Calculated properties

With PBEsol, we obtain for Ga(Au) (next to 4 In and 4 Sb) in Au3In3BiSb2 [P3m1] (1 of 12 replaced) (remark: doubtful) a substitution energy of 0.73 eV.

Calculations on Zn(Ag) (site 2 of 5) in SrLaAg10 [Pmmm] (1 of 20 replaced) with PET-OMAD-S (machine-learned potential) yield a substitution energy of -0.18 eV.

Calculations on Lu(Zr) in K2PbZrTe4 [P2/m] (1 of 4 replaced) with AM05 (remark: doubtful: it includes the strain energy of another functional's geometry) yield a substitution energy of -0.72 eV.

Calculations on Ta(Ti) in TiMo2Si2C5 [R3m] (1 of 4 replaced) with PBEsol yield a substitution energy of 0.40 eV.

With PET-OMat-S (machine-learned potential), we obtain for Pb substituting for Zr (site 1 of 2) in Hf3Zr4TaN8 [R-3m] (1 in 8) a substitution energy of 5.82 eV.

Calculations on Te(P) (next to 4 Ga) in InGa3P4 [Amm2] (1 of 16 replaced) with r2SCAN+SOC (remark: doubtful: it includes the strain energy of another functional's geometry) yield a substitution energy of 1.31 eV.

Calculations on Be(Al) in WAlO4 [C2/m] (1 of 6 replaced) with MS1 (remark: doubtful: it includes the strain energy of another functional's geometry) yield a substitution energy of 2.96 eV.

With r2SCAN, we obtain for Sr(Ba) (14-fold site) in Ba5Ga5Sn [P-6m2] (1 of 15 replaced) a substitution energy of 0.12 eV.

With r2SCAN, we obtain for Cu(Ni) (next to 8 Al, 5 Ni and 1 Ru) in RuCo2Ni3Al6 [Pmm2] (1 of 6 replaced) a substitution energy of 0.77 eV.

With r2SCAN, we obtain for Sb(Te) (site 3 of 3) in Cd4ZnSe2Te3 [C2] (1 of 9 replaced) a substitution energy of 1.75 eV.

Calculations on P substituting for C (site 2 of 2) in HfTi7C2N2 [Pmm2] (1 in 8) with PET-OMat-S (machine-learned potential) yield a substitution energy of 0.44 eV.

Calculations on Re substituting for Ta (site 2 of 2) in 6R-TaSe2 [R3m] (1 in 8) with PET-OMat-S (machine-learned potential) (remark: doubtful: it includes the strain energy of another functional's geometry) yield a substitution energy of 1.10 eV.

Calculations on Sn(Mg) (11-fold site) in Mg4Ag2Cu [R-3m] (1 of 16 replaced) with LDA (remark: doubtful: it includes the strain energy of another functional's geometry) yield a substitution energy of -0.08 eV.

With rev-vdW-DF2, we obtain for Bi substituting for Sb (next to 4 Ca and 8 Sb) in CaSb2 [Fddd] (1 in 16) (remark: doubtful: it includes the strain energy of another functional's geometry) a substitution energy of 0.10 eV.

Calculations on Cd substituting for Fe in D019 Fe3Sn [P63/mmc] (1 in 18) with HSE06 (remark: doubtful: it includes the strain energy of another functional's geometry) yield a substitution energy of 0.79 eV.

Calculations on Sb substituting for Se (site 1 of 3) in Mo4Se3Te5 [Pm] (1 in 6) with SCAN (remark: doubtful: it includes the strain energy of another functional's geometry) yield a substitution energy of 1.82 eV.